Relaxed structures from a DFT study of Hf(MeCp)2 adsorbed on Hf/N-terminated HfN(100)

They can include metastable forms and reference structures, such as a clean host or a free molecule. Learned potentials proposed many of the starting structures, and made any amorphous part.

A slab (C12H14Hf61N60), relaxed in rev-vdW-DF2 with the first 60 atoms held:
147
Lattice="13.205 0 0 -6.2141 11.6514 0 0 0 27.5" pbc="T T F"
N 0.01 0 6
Hf 8.166 0.388 6
N 3.117 0.777 6
Hf 11.273 1.165 6
N 6.224 1.554 6
Hf 1.175 1.942 6
N 9.331 2.33 6
Hf 4.282 2.719 6
N -0.767 3.107 6
Hf 7.389 3.495 6
N 2.34 3.884 6
Hf 10.496 4.272 6
N 5.447 4.661 6
Hf 0.398 5.049 6
N 8.554 5.437 6
Hf 3.505 5.826 6
N -1.544 6.214 6
Hf 6.613 6.603 6
N 1.563 6.991 6
Hf -3.485 7.379 6
N 4.671 7.768 6
Hf -0.378 8.156 6
N 7.778 8.544 6
Hf 2.729 8.933 6
N -2.32 9.321 6
Hf 5.836 9.71 6
N 0.787 10.098 6
Hf -4.262 10.486 6
N 3.894 10.875 6
Hf -1.155 11.263 6
Hf 0.01 0 8.265
N 8.166 0.388 8.265
Hf 3.117 0.777 8.265
N 11.273 1.165 8.265
Hf 6.224 1.554 8.265
N 1.175 1.942 8.265
Hf 9.331 2.33 8.265
N 4.282 2.719 8.265
Hf -0.767 3.107 8.265
N 7.389 3.495 8.265
Hf 2.34 3.884 8.265
N 10.496 4.272 8.265
Hf 5.447 4.661 8.265
N 0.398 5.049 8.265
Hf 8.554 5.437 8.265
N 3.505 5.826 8.265
Hf -1.544 6.214 8.265
N 6.613 6.603 8.265
Hf 1.563 6.991 8.265
N -3.485 7.379 8.265
Hf 4.671 7.768 8.265
N -0.378 8.156 8.265
Hf 7.778 8.544 8.265
N 2.729 8.933 8.265
Hf -2.32 9.321 8.265
N 5.836 9.71 8.265
Hf 0.787 10.098 8.265
N -4.262 10.486 8.265
Hf 3.894 10.875 8.265
N -1.155 11.263 8.265
N 0.003 0.005 10.544
Hf 8.184 0.391 10.529
Hf 1.158 1.94 10.529
N 9.338 2.325 10.544
Hf 4.28 2.724 10.523
Hf 7.405 3.485 10.534
Hf 10.503 4.253 10.527
Hf 0.395 5.041 10.537
Hf 3.5 5.829 10.525
Hf 6.607 6.602 10.522
Hf -3.48 7.38 10.522
Hf -0.373 8.153 10.525
Hf 2.732 8.941 10.537
Hf 5.829 9.729 10.527
Hf -4.278 10.497 10.534
Hf -1.153 11.258 10.523
N 3.116 0.779 10.561
N 6.226 1.551 10.561
N -0.769 3.101 10.601
N 2.336 3.881 10.568
N 5.45 4.659 10.571
N 8.558 5.436 10.561
N -1.544 6.208 10.567
N 1.564 6.991 10.569
N 4.672 7.774 10.567
N 7.774 8.546 10.561
N -2.323 9.323 10.571
N 0.791 10.101 10.568
N 3.896 10.88 10.601
Hf 11.273 1.165 10.655
Hf 3.131 0.785 12.702
Hf 6.21 1.545 12.702
Hf 2.357 3.89 12.72
Hf 5.447 4.661 12.718
Hf 8.555 5.451 12.7
Hf -1.544 6.232 12.715
Hf 1.564 6.991 12.72
Hf 4.672 7.75 12.715
Hf 7.778 8.53 12.7
Hf -2.32 9.321 12.718
Hf 0.77 10.092 12.72
N 8.137 0.377 12.823
N 1.204 1.954 12.823
Hf 9.304 2.336 12.773
Hf -0.728 3.158 12.832
N 7.371 3.508 12.822
N 10.493 4.298 12.804
N 5.84 9.684 12.805
N -4.244 10.474 12.822
Hf 3.855 10.824 12.832
Hf -6.177 11.646 12.773
N 11.273 1.165 12.944
N 4.285 2.72 12.855
N 0.405 5.06 12.872
N 3.508 5.825 12.857
N 6.612 6.601 12.854
N -3.485 7.381 12.854
N -0.38 8.157 12.857
N 2.723 8.922 12.872
N -1.158 11.262 12.855
H 8.348 2.836 14.715
H -5.223 11.143 14.715
Hf 11.275 1.166 15.154
C 9.228 2.456 15.266
C -6.101 11.527 15.265
H 10.49 4.322 15.415
H 5.839 9.663 15.419
C 10.199 3.364 15.838
C 6.133 10.621 15.841
H 8.306 0.578 16.136
H 1.041 1.752 16.131
C 0.289 0.972 16.208
C 9.056 1.36 16.21
C 10.573 2.875 17.105
C 5.764 11.111 17.109
C 12.692 0.671 17.33
C 9.861 1.663 17.33
H -0.705 3.704 17.624
H 3.835 10.293 17.638
C -1.713 3.584 18.052
C 4.846 10.406 18.059
H 9.942 1.062 18.231
H -0.591 1.272 18.231
H -2.097 4.593 18.267
H 5.225 9.394 18.271
H -1.624 3.053 19.009
H 4.765 10.936 19.018

A slab (C12H14Hf61N60), relaxed in rev-vdW-DF2 with the first 60 atoms held:
147
Lattice="13.205 0 0 -6.2141 11.6514 0 0 0 27.5" pbc="T T F"
N 0.01 0 6
Hf 8.166 0.388 6
N 3.117 0.777 6
Hf 11.273 1.165 6
N 6.224 1.554 6
Hf 1.175 1.942 6
N 9.331 2.33 6
Hf 4.282 2.719 6
N -0.767 3.107 6
Hf 7.389 3.495 6
N 2.34 3.884 6
Hf 10.496 4.272 6
N 5.447 4.661 6
Hf 0.398 5.049 6
N 8.554 5.437 6
Hf 3.505 5.826 6
N -1.544 6.214 6
Hf 6.613 6.603 6
N 1.563 6.991 6
Hf -3.485 7.379 6
N 4.671 7.768 6
Hf -0.378 8.156 6
N 7.778 8.544 6
Hf 2.729 8.933 6
N -2.32 9.321 6
Hf 5.836 9.71 6
N 0.787 10.098 6
Hf -4.262 10.486 6
N 3.894 10.875 6
Hf -1.155 11.263 6
Hf 0.01 0 8.265
N 8.166 0.388 8.265
Hf 3.117 0.777 8.265
N 11.273 1.165 8.265
Hf 6.224 1.554 8.265
N 1.175 1.942 8.265
Hf 9.331 2.33 8.265
N 4.282 2.719 8.265
Hf -0.767 3.107 8.265
N 7.389 3.495 8.265
Hf 2.34 3.884 8.265
N 10.496 4.272 8.265
Hf 5.447 4.661 8.265
N 0.398 5.049 8.265
Hf 8.554 5.437 8.265
N 3.505 5.826 8.265
Hf -1.544 6.214 8.265
N 6.613 6.603 8.265
Hf 1.563 6.991 8.265
N -3.485 7.379 8.265
Hf 4.671 7.768 8.265
N -0.378 8.156 8.265
Hf 7.778 8.544 8.265
N 2.729 8.933 8.265
Hf -2.32 9.321 8.265
N 5.836 9.71 8.265
Hf 0.787 10.098 8.265
N -4.262 10.486 8.265
Hf 3.894 10.875 8.265
N -1.155 11.263 8.265
Hf 8.158 0.393 10.533
N 3.123 0.786 10.547
Hf 11.27 1.165 10.525
Hf 1.195 1.952 10.53
Hf 7.37 3.486 10.53
Hf 10.5 4.273 10.525
N 5.441 4.651 10.548
Hf 0.406 5.044 10.533
Hf 3.506 5.806 10.529
Hf 6.601 6.583 10.531
Hf -3.483 7.376 10.522
Hf -0.378 8.152 10.527
Hf 2.728 8.936 10.527
Hf 5.833 9.713 10.522
Hf -4.251 10.505 10.531
Hf -1.156 11.283 10.529
N 0.015 0.006 10.563
N 6.22 1.554 10.604
N 9.325 2.334 10.57
N -0.76 3.104 10.57
N 2.345 3.883 10.604
N 8.55 5.431 10.563
N -1.542 6.212 10.56
N 1.569 6.987 10.565
N 4.669 7.763 10.56
N 7.778 8.544 10.576
N -2.319 9.326 10.56
N 0.782 10.101 10.565
N 3.892 10.876 10.56
Hf 4.282 2.719 10.664
Hf 13.196 0.002 12.703
Hf 9.347 2.331 12.717
Hf -0.782 3.107 12.717
Hf 8.573 5.435 12.703
Hf -1.543 6.213 12.714
Hf 1.557 7.007 12.713
Hf 4.659 7.785 12.7
Hf 7.778 8.544 12.714
Hf -2.309 9.304 12.7
Hf 0.794 10.082 12.713
Hf 3.894 10.875 12.714
Hf 3.112 0.753 12.776
Hf 6.27 1.516 12.84
N 1.15 1.937 12.809
N 7.414 3.5 12.808
Hf 2.295 3.921 12.84
Hf 5.452 4.685 12.776
N 3.496 5.855 12.811
N 6.624 6.622 12.819
N -3.487 7.38 12.848
N 5.838 9.709 12.848
N -4.274 10.467 12.819
N -1.146 11.233 12.811
N 8.175 0.383 12.87
N 11.274 1.163 12.86
N 10.495 4.274 12.86
N 0.389 5.055 12.87
N -0.381 8.156 12.863
N 2.732 8.933 12.864
N 4.282 2.719 12.957
H 6.029 5.635 14.729
H -3.68 11.454 14.729
Hf 4.282 2.719 15.183
C 2.921 0.656 15.314
C 5.643 4.782 15.314
H 3.295 6.424 15.252
H -0.946 10.665 15.252
H 1.123 2.019 15.411
H 7.441 3.419 15.411
C 2.055 1.679 15.851
C 6.509 3.759 15.851
C 4.019 0.455 16.25
C 4.545 4.983 16.249
C 3.611 6.153 16.271
C -1.261 10.936 16.271
H 4.101 7.035 16.725
H -1.752 10.054 16.725
H 2.708 5.934 16.859
H -0.358 11.155 16.859
C 2.605 2.096 17.074
C 5.958 3.341 17.073
C 3.775 1.329 17.33
C 4.788 4.108 17.329
H 6.363 2.555 17.706
H 2.2 2.882 17.706
H 4.4 1.409 18.216
H 4.163 4.028 18.215

A slab (C12H14Hf61N60), relaxed in rev-vdW-DF2 with the first 60 atoms held:
147
Lattice="13.205 0 0 -6.2141 11.6514 0 0 0 27.5" pbc="T T F"
N 0.01 0 6
Hf 8.166 0.388 6
N 3.117 0.777 6
Hf 11.273 1.165 6
N 6.224 1.554 6
Hf 1.175 1.942 6
N 9.331 2.33 6
Hf 4.282 2.719 6
N -0.767 3.107 6
Hf 7.389 3.495 6
N 2.34 3.884 6
Hf 10.496 4.272 6
N 5.447 4.661 6
Hf 0.398 5.049 6
N 8.554 5.437 6
Hf 3.505 5.826 6
N -1.544 6.214 6
Hf 6.613 6.603 6
N 1.563 6.991 6
Hf -3.485 7.379 6
N 4.671 7.768 6
Hf -0.378 8.156 6
N 7.778 8.544 6
Hf 2.729 8.933 6
N -2.32 9.321 6
Hf 5.836 9.71 6
N 0.787 10.098 6
Hf -4.262 10.486 6
N 3.894 10.875 6
Hf -1.155 11.263 6
Hf 0.01 0 8.265
N 8.166 0.388 8.265
Hf 3.117 0.777 8.265
N 11.273 1.165 8.265
Hf 6.224 1.554 8.265
N 1.175 1.942 8.265
Hf 9.331 2.33 8.265
N 4.282 2.719 8.265
Hf -0.767 3.107 8.265
N 7.389 3.495 8.265
Hf 2.34 3.884 8.265
N 10.496 4.272 8.265
Hf 5.447 4.661 8.265
N 0.398 5.049 8.265
Hf 8.554 5.437 8.265
N 3.505 5.826 8.265
Hf -1.544 6.214 8.265
N 6.613 6.603 8.265
Hf 1.563 6.991 8.265
N -3.485 7.379 8.265
Hf 4.671 7.768 8.265
N -0.378 8.156 8.265
Hf 7.778 8.544 8.265
N 2.729 8.933 8.265
Hf -2.32 9.321 8.265
N 5.836 9.71 8.265
Hf 0.787 10.098 8.265
N -4.262 10.486 8.265
Hf 3.894 10.875 8.265
N -1.155 11.263 8.265
Hf 8.149 0.386 10.528
N 3.125 0.772 10.544
Hf 11.272 1.171 10.523
Hf 1.191 1.931 10.534
Hf 4.289 2.7 10.527
Hf 7.386 3.488 10.537
Hf 10.492 4.276 10.525
Hf 0.393 5.048 10.522
Hf 3.511 5.827 10.522
Hf 6.618 6.599 10.525
Hf -3.481 7.387 10.537
Hf -0.385 8.175 10.527
Hf 2.713 8.943 10.534
Hf 5.838 9.704 10.523
N 0.78 10.103 10.543
Hf -4.244 10.489 10.529
N 6.222 1.548 10.6
N 9.328 2.328 10.568
N -0.764 3.105 10.571
N 2.344 3.882 10.561
N 5.447 4.654 10.567
N 8.555 5.438 10.569
N -1.542 6.221 10.567
N 1.56 6.992 10.561
N 4.668 7.769 10.571
N 7.782 8.547 10.568
N -2.317 9.327 10.601
N 3.892 10.877 10.561
N -6.202 11.649 10.561
Hf -1.155 11.263 10.655
Hf 9.349 2.336 12.72
Hf -0.767 3.108 12.718
Hf 2.341 3.898 12.7
Hf 5.447 4.678 12.715
Hf 8.555 5.438 12.72
Hf -1.542 6.197 12.716
Hf 1.564 6.977 12.7
Hf 4.672 7.767 12.718
Hf 7.761 8.539 12.72
Hf 3.908 10.883 12.702
Hf 6.988 11.643 12.702
N 8.196 0.4 12.822
Hf 3.09 0.782 12.773
Hf 6.263 1.605 12.831
N 1.158 1.954 12.822
N 4.279 2.745 12.805
N -0.374 8.13 12.806
N 2.748 8.92 12.821
Hf -2.358 9.27 12.832
Hf 0.815 10.092 12.773
N -4.291 10.475 12.823
N 11.276 1.167 12.855
N 7.396 3.507 12.871
N 10.499 4.272 12.856
N 0.399 5.047 12.854
N 3.506 5.828 12.854
N 6.611 6.603 12.856
N -3.491 7.369 12.872
N 5.834 9.708 12.855
N -1.154 11.263 12.945
H 2.134 1.274 14.715
H 1.773 9.591 14.709
Hf -1.148 11.265 15.154
C 3.015 0.894 15.266
C 0.897 9.982 15.259
H 4.269 2.765 15.424
H -0.362 8.116 15.443
C 3.98 1.805 15.844
C -0.067 9.078 15.853
H 8.044 0.216 16.101
H -4.116 10.662 16.127
C 1.081 11.086 16.192
C -3.37 11.447 16.206
C 4.351 1.315 17.111
C -0.419 9.576 17.123
C 3.645 0.098 17.329
C 0.292 10.792 17.326
H 6.267 2.164 17.642
H -2.329 8.732 17.685
C 5.259 2.027 18.066
C -1.315 8.872 18.094
H -2.488 11.146 18.229
H 0.222 11.401 18.222
H 4.861 3.029 18.289
H -0.915 7.872 18.321
H 5.353 1.49 19.019
H -1.397 9.418 19.044

A slab (C12H14Hf61N60), relaxed in rev-vdW-DF2 with the first 60 atoms held:
147
Lattice="13.205 0 0 -6.2141 11.6514 0 0 0 27.5" pbc="T T F"
N 0.01 0 6
Hf 8.166 0.388 6
N 3.117 0.777 6
Hf 11.273 1.165 6
N 6.224 1.554 6
Hf 1.175 1.942 6
N 9.331 2.33 6
Hf 4.282 2.719 6
N -0.767 3.107 6
Hf 7.389 3.495 6
N 2.34 3.884 6
Hf 10.496 4.272 6
N 5.447 4.661 6
Hf 0.398 5.049 6
N 8.554 5.437 6
Hf 3.505 5.826 6
N -1.544 6.214 6
Hf 6.613 6.603 6
N 1.563 6.991 6
Hf -3.485 7.379 6
N 4.671 7.768 6
Hf -0.378 8.156 6
N 7.778 8.544 6
Hf 2.729 8.933 6
N -2.32 9.321 6
Hf 5.836 9.71 6
N 0.787 10.098 6
Hf -4.262 10.486 6
N 3.894 10.875 6
Hf -1.155 11.263 6
Hf 0.01 0 8.265
N 8.166 0.388 8.265
Hf 3.117 0.777 8.265
N 11.273 1.165 8.265
Hf 6.224 1.554 8.265
N 1.175 1.942 8.265
Hf 9.331 2.33 8.265
N 4.282 2.719 8.265
Hf -0.767 3.107 8.265
N 7.389 3.495 8.265
Hf 2.34 3.884 8.265
N 10.496 4.272 8.265
Hf 5.447 4.661 8.265
N 0.398 5.049 8.265
Hf 8.554 5.437 8.265
N 3.505 5.826 8.265
Hf -1.544 6.214 8.265
N 6.613 6.603 8.265
Hf 1.563 6.991 8.265
N -3.485 7.379 8.265
Hf 4.671 7.768 8.265
N -0.378 8.156 8.265
Hf 7.778 8.544 8.265
N 2.729 8.933 8.265
Hf -2.32 9.321 8.265
N 5.836 9.71 8.265
Hf 0.787 10.098 8.265
N -4.262 10.486 8.265
Hf 3.894 10.875 8.265
N -1.155 11.263 8.265
Hf 8.163 0.391 10.521
Hf 11.285 1.184 10.53
Hf 1.175 1.961 10.529
Hf 4.275 2.723 10.533
N -0.76 3.118 10.548
Hf 7.385 3.495 10.525
Hf 10.514 4.281 10.529
Hf 3.485 5.817 10.53
Hf 6.615 6.604 10.525
N 1.557 6.981 10.539
Hf -3.478 7.375 10.533
Hf -0.376 8.137 10.53
Hf 2.716 8.912 10.531
Hf 5.839 9.707 10.522
Hf -4.261 10.482 10.527
Hf -1.155 11.266 10.527
N 0.012 0.005 10.559
N 3.112 0.78 10.565
N 6.223 1.555 10.56
N 9.335 2.335 10.562
N 2.337 3.885 10.601
N 5.441 4.664 10.571
N 8.56 5.434 10.569
N -1.54 6.214 10.601
N 4.666 7.762 10.563
N 7.779 8.543 10.561
N -2.314 9.318 10.571
N 0.785 10.094 10.564
N 3.893 10.874 10.576
Hf 0.399 5.051 10.663
Hf 3.124 0.761 12.713
Hf 6.224 1.555 12.715
Hf 9.313 2.332 12.703
Hf 5.462 4.662 12.718
Hf 8.537 5.436 12.716
Hf 4.689 7.765 12.704
Hf 7.778 8.544 12.715
Hf -2.325 9.336 12.72
Hf 0.775 10.115 12.706
Hf 3.894 10.875 12.715
Hf -6.193 11.634 12.699
N 8.168 0.388 12.847
N 11.262 1.147 12.821
N 1.185 1.914 12.814
Hf -0.773 3.081 12.773
Hf 2.389 3.846 12.836
N 10.471 4.268 12.809
N 3.531 5.83 12.811
Hf -1.595 6.25 12.832
Hf 1.569 7.014 12.777
N -0.388 8.186 12.824
N 2.742 8.956 12.817
N 5.834 9.71 12.848
N 4.292 2.713 12.87
N 7.39 3.493 12.86
N 6.611 6.605 12.861
N -3.496 7.385 12.869
N -4.265 10.486 12.863
N -1.152 11.265 12.862
N 0.396 5.047 12.951
H 11.925 2.098 14.739
H 2.136 7.938 14.704
Hf 0.416 5.077 15.164
C 1.7 7.076 15.244
H 1.453 1.358 15.286
C -0.922 2.958 15.33
H 10.469 4.295 15.391
H 3.553 5.81 15.529
C -1.801 3.976 15.841
C 2.581 6.121 15.902
H -0.19 8.066 16.014
C 0.583 7.316 16.155
C 1.136 1.646 16.3
C 0.184 2.802 16.258
H 0.658 0.767 16.772
H 2.038 1.887 16.881
C -1.247 4.448 17.042
C 2.069 5.864 17.19
C -0.059 3.711 17.31
C 0.859 6.593 17.337
H -1.661 5.246 17.654
H 2.985 4.022 17.848
H 0.563 3.818 18.192
C 2.758 5.032 18.226
H 0.228 6.563 18.224
H 3.719 5.495 18.503
H 2.163 4.935 19.144
